diamond(111), with one H on each top C atom, after replacing 1.1 H per nm² by Cl, 0.88 nm² cell
functional: HSE06//r2SCAN+rVV10
remark: r2SCAN+rVV10 missed its lab check on level shifts
shift of the vacuum level from the unmodified surface, relative to the potential deep in the slab: 0.48 eV

4H-SiC(11-20), clean before adsorbing 7.5 Cl nm⁻², 1.07 nm² cell
functional: RPBE//r2SCAN+rVV10
remark: r2SCAN+rVV10 missed its lab check on level shifts
shift of the vacuum level from the unmodified surface, relative to the potential deep in the slab: 0.69 eV

initially bare GaN(10-10), after replacing 2 N by 3 O at 3.0 places per nm², 0.99 nm² cell
functional: RPBE//r2SCAN+rVV10
shift of the vacuum level from the unmodified surface, relative to the potential deep in the slab: 1.42 eV

TiO2-terminated tetragonal SrTiO3(001), initially bare, with 0.8 O per nm² each replaced by 2 Br, 1.21 nm² cell
functional: rev-vdW-DF2//r2SCAN+rVV10
shift of the vacuum level from the unmodified surface, relative to the potential deep in the slab: 0.80 eV

Cl-covered Si(111) at 3.9 Cl atoms/nm², starting from the clean (2×2) reconstruction with adatoms and rest atoms, 1.53 nm² cell
functional: HSE06//r2SCAN+rVV10
remark: r2SCAN+rVV10 missed its lab check on level shifts
shift of the vacuum level from the unmodified surface, relative to the potential deep in the slab: 0.59 eV

GaAs (110) surface, bare before adsorption, with 11.8 × 10¹⁴ Br atoms/cm² adsorbed, 1.35 nm² cell
functional: RPBE//r2SCAN+rVV10
remark: a rebuilt layer, which a real surface needn't reach; r2SCAN+rVV10 missed its lab check on level shifts
shift of the vacuum level from the unmodified surface, relative to the potential deep in the slab: 0.78 eV

α-quartz SiO2(10-10) with 7.6 vicinal silanols per nm², after adsorbing 3.1 HF per nm², 1.31 nm² cell
functional: r2SCAN+rVV10
shift of the vacuum level from the unmodified surface, relative to the potential deep in the slab: -0.33 eV

F-substituted m-WO3(001), initially bare, with 2.8 O per nm² removed and 2 F added for each, 1.08 nm² cell
functional: RPBE//r2SCAN+rVV10
shift of the vacuum level from the unmodified surface, relative to the potential deep in the slab: 0.87 eV

rearranged form of fluorinated α-Al2O3(1-102), with terminal F and bridging F, after replacing 0.8 O per nm² by 2 F each, 1.22 nm² cell
functional: RPBE//r2SCAN+rVV10
remark: a rebuilt layer, which a real surface needn't reach
shift of the vacuum level from the unmodified surface, relative to the potential deep in the slab: 0.90 eV

β-Si3N4(10-10) surface with NH2 and NH densities of 4.5 and 4.5 per nm², after 3.0 HF per nm² were adsorbed, 1.32 nm² cell
functional: HSE06//r2SCAN+rVV10
shift of the vacuum level from the unmodified surface, relative to the potential deep in the slab: 0.12 eV

hydroxylated MgO(111), with 13.1 bridging OH per nm², after replacing 9.8 OH per nm² by F, 0.92 nm² cell
functional: RPBE//r2SCAN+rVV10
shift of the vacuum level from the unmodified surface, relative to the potential deep in the slab: 2.83 eV

hydroxylated rutile SnO2(110) with 4.7 terminal and 4.7 bridging OH per nm², after replacement of 0.8 OH per nm² by Br, 1.29 nm² cell
functional: rev-vdW-DF2//r2SCAN+rVV10
remark: sensitive to the slab's thickness
shift of the vacuum level from the unmodified surface, relative to the potential deep in the slab: 0.16 eV